{"formula": "SrBiS2Cl", "sg": "C2/m", "xc": "PBEsol", "ΔE_f [eV per atom]": -1.36}